DFT results

With optB88-vdW//rev-vdW-DF2, we obtain for the surface reaction CH<sub>3</sub>CCH_ads → CH<sub>2</sub>CCH_ads + H_ads on single-crystal Mo(111) (remark: the same calculation in rev-vdW-DF2 missed its lab check) an activation barrier relative to the adsorbed reactant of 0.52 eV and a transition-state level on the energy profile, with the gas-phase reactant as zero of -2.44 eV.
Calculations on the reaction SiFCH3* → CH3* + SiF* on Si-terminated IrSi(011) (axes b < a < c) with optB88-vdW//rev-vdW-DF2 (remark: the same calculation in rev-vdW-DF2 missed its lab check) yield an activation barrier relative to the adsorbed reactant of 0.97 eV.
Calculations on the reaction Ti(CH3CH(CH3)O)(CH3C(CH3)O)* → Ti(CH3CH(CH3)O)* + CH3C(CH3)O* on Si-terminated C54-TiSi2(111) with RPBE//rev-vdW-DF2 (remark: the barrier may be too low, as DFT didn't follow the whole path) yield an activation barrier relative to the adsorbed reactant of 0.79 eV.
Calculations on the dissociation of SiH<sub>3</sub>N(C(CH<sub>3</sub>)(NCH(CH<sub>3</sub>)<sub>2</sub>))(CH(CH<sub>3</sub>)<sub>2</sub>)* into iPr-amd* and SiH<sub>3</sub>* on Ni-terminated δ-Ni<sub>2</sub>Si(100) (b < a < c setting) (iPr-amd: N,N'-diisopropylacetamidinate) with optB88-vdW//rev-vdW-DF2 (remark: the same calculation in rev-vdW-DF2 missed its lab check; it probably has a faster way to split) yield an activation barrier relative to the adsorbed reactant of 1.08 eV and a transition-state level on the energy profile, with the gas-phase reactant as zero of -1.66 eV.
Calculations on Al(C<sub>2</sub>H<sub>5</sub>)<sub>3</sub>I* → Al(C<sub>2</sub>H<sub>5</sub>)<sub>2</sub>I* + C<sub>2</sub>H<sub>5</sub>* on Al-terminated γ-TiAl(110) with r2SCAN+rVV10//rev-vdW-DF2 (remark: the same calculation in rev-vdW-DF2 missed its lab check; the slab's lower magnetic state isn't used) yield an activation barrier relative to the adsorbed reactant of 0.59 eV.
Calculations on cyclo[C(C(CH)(CH<sub>2</sub>))CCHC(CH<sub>3</sub>)CHCH](ads) → cyclo[C(C(CH)(CH<sub>2</sub>))CCHC(CH<sub>2</sub>)CHCH](ads) + H(ads) on Ru(10-15) with rev-vdW-DF2 (remark: this method missed its lab check) yield an activation barrier relative to the adsorbed reactant of 0.61 eV.
With rev-vdW-DF2, we obtain for CH<sub>3</sub>CCH* → CH<sub>3</sub>CC* + H* on the Si-terminated TaSi<sub>2</sub>(10-12) surface (remark: this method missed its lab check; the surface itself rearranges) an activation barrier relative to the adsorbed reactant of 0.98 eV and a transition-state level on the energy profile, with the gas-phase reactant as zero of -1.53 eV.
With RPBE//rev-vdW-DF2, we obtain for the reaction IrO(hfac)* → Ir(hfac)* + O* on Ir(111) (hfac: hexafluoroacetylacetonate) (remark: the top lies below the separated reactants or products) an activation barrier relative to the adsorbed reactant of -0.73 eV.